optB88-vdW run on Ba2GaAl [R3m, No. 160] finished: calculated bandgap energy = 0.00 eV
MS1 run on BaCdBO3F [P-6] finished: calculated bandgap energy = 3.15 eV